DFT-r2SCAN predicts that SnCu2Pd6 in C2/m, No. 12 has a DOS(E_F) of 0.40 per eV per atom.
r2SCAN+rVV10 predicts that CuLaBaSe3 in Cmcm, No. 63 has a Pugh's ductility index (B/G) of 2.45, a longitudinal wave velocity of 3.54 km/s, a S-wave velocity V_S of 1.82 km/s, a v_m of 2.04 km/s, a Debye temp. of 201 K and a minimum lattice thermal conductivity κ_min of 0.44 W/(m·K).
DFT-r2SCAN predicts that Y2CuSi3 in Imm2 has a formation energy from the elements of -0.8 eV atom⁻¹.
DFT-r2SCAN gives tetragonal SnK2Cl6 a r²SCAN energy gap without spin-orbit interaction of 3.19 eV.